## Si(100)-(2×1), with one H on each dimer atom, carrying the product of Si-H* + MoCp2H2 → Si-MoH2(C5H5)* + CpH, H2 adsorbed, in-plane cell area 1.18 nm²
r2SCAN+rVV10 results
remark: the precursor's own reaction is doubtful
Δμ_z of the cell on adsorption, with z along the outward normal and positive meaning positive end outward: -0.01 e Å
zero-point correction to the adsorption energy, ΔE_ZPE: 0.03 eV
harmonic ΔS of adsorption at 250 °C and 1 bar: -42 J/(mol K)

## SiOCH model surface of methylated a-SiO₂ (2.8 Si-CH₃/nm², 1.4 OH/nm²), H2 adsorbed on a full inhibitor layer of butanoic acid (bound by nPrCOOH + OH* → C4H7O2* + H2O; 0.7 per nm²), in-plane cell area 1.45 nm²
r2SCAN+rVV10 results
remark: one patch of a glass that a learned potential made; the slab may have a lower form
Δμ_z of the cell on adsorption, with z along the outward normal and positive meaning positive end outward: -0.01 e Å
zero-point correction to the adsorption energy, ΔE_ZPE: 0.04 eV
harmonic ΔS of adsorption at 250 °C and 1 bar: -61 J/(mol K)

## a-HfO₂ slab with 6.7 surface OH per nm², octylphosphonic acid adsorbed, in-plane cell area 2.39 nm²
r2SCAN+rVV10 results
remark: one patch of a glass that a learned potential made
Δμ_z of the cell on adsorption, with z along the outward normal and positive meaning positive end outward: 0.01 e Å
zero-point correction to the adsorption energy, ΔE_ZPE: 0.05 eV
harmonic ΔS of adsorption at 250 °C and 1 bar: -272 J/(mol K)

## W(110) with a (2×1) overlayer of 0.5 ML O in threefold hollow sites, MoCl5 adsorbed, in-plane cell area 1.13 nm²
r2SCAN+rVV10 results
Δμ_z of the cell on adsorption, with z along the outward normal and positive meaning positive end outward: -0.26 e Å
ΔΦ: 0.39 eV
zero-point correction to the adsorption energy, ΔE_ZPE: 0.01 eV
harmonic ΔS of adsorption at 250 °C and 1 bar: -179 J/(mol K)